Simulation summary

Q: What does r2SCAN+rVV10 give for C2/c Cu6Sn5(100) on P63/m Ti3Se4(10-10)?
A: The shortest interatomic distance across the interface is 2.41 Å and the work function of Cu<sub>6</sub>Sn<sub>5</sub> minus that of Ti<sub>3</sub>Se<sub>4</sub> is 0.948 eV.

Task: estimate the r2SCAN+rVV10 result for a film of L12 CuAu<sub>3</sub>(110) on cubic ZnGa<sub>2</sub>O<sub>4</sub>(110), fit 2.
Answer: shortest interatomic distance across the interface 1.89 Å and interfacial dipole -0.637 eV

Task: estimate the r2SCAN+rVV10 result for a film of cubic LiZn(100) on orthorhombic SiSe<sub>2</sub>(010).
Answer: shortest interatomic distance across the interface 2.57 Å and interfacial dipole -0.474 eV

Q: What does r2SCAN+rVV10 give for a film of bcc Na(110) on hexagonal PrBr<sub>3</sub>(10-10)?
A: The shortest interatomic distance across the interface is 2.85 Å and the interfacial dipole is -0.734 eV.

Task: estimate the r2SCAN+rVV10 result for a film of hexagonal WN(10-10) on cubic SiGe(110).
Answer: shortest interatomic distance across the interface 1.82 Å and interfacial dipole 0.571 eV

Task: estimate the r2SCAN+rVV10 result for a film of tetragonal WB(112) on tetragonal BaAl<sub>2</sub>Te<sub>4</sub>(100).
Answer: shortest interatomic distance across the interface 2.71 Å and interfacial dipole 0.276 eV

Task: estimate the r2SCAN+rVV10 result for a film of wurtzite-stannite Cu<sub>2</sub>MgSiSe<sub>4</sub>(010) on cubic Si(111).
Answer: shortest interatomic distance across the interface 2.26 Å

Task: estimate the r2SCAN+rVV10 result for Cmcm CrB(021) on C2/m AlNbO4(001).
Answer: shortest interatomic distance across the interface 1.92 Å and interfacial dipole 0.807 eV

Q: What does r2SCAN+rVV10 give for P4/mmm MnPt(110) on P42/mmc PtS(100)?
A: The shortest interatomic distance across the interface is 2.47 Å and the interfacial dipole is 0.0234 eV.

Task: estimate the r2SCAN+rVV10 result for P63/mmc Mg(10-10) on Pnma YFeO3(110).
Answer: shortest interatomic distance across the interface 1.95 Å and interfacial dipole 0.672 eV

Task: estimate the r2SCAN+rVV10 result for a film of fcc Au(110) on rhombohedral NaHoS<sub>2</sub>(10-14), fit 3.
Answer: shortest interatomic distance across the interface 2.44 Å and interfacial dipole 1.51 eV

Task: estimate the r2SCAN+rVV10 result for P63/mmc Mg(0001) on Fm-3m K2Te(111).
Answer: shortest interatomic distance across the interface 2.90 Å and interfacial dipole 1.37 eV

Q: What does r2SCAN+rVV10 give for a film of tetragonal Sn(110) on scheelite-type SrZnF<sub>4</sub>(101)?
A: The shortest interatomic distance across the interface is 2.10 Å and the interfacial dipole is -0.359 eV.

Task: estimate the r2SCAN+rVV10 result for P63/mmc CrSb(0001) on P3121 Se(10-10), fit 2.
Answer: shortest interatomic distance across the interface 2.54 Å and interfacial dipole -1.98 eV

Q: What does r2SCAN+rVV10 give for a film of body-centered tetragonal In(101) on cubic InAs(111)A?
A: The shortest interatomic distance across the interface is 2.62 Å and the interfacial dipole is -0.755 eV.

Q: What does r2SCAN+rVV10 give for a film of cubic ThN(100) on tetragonal PbTiO<sub>3</sub>(100)?
A: The shortest interatomic distance across the interface is 2.41 Å and the interfacial dipole is -1.14 eV.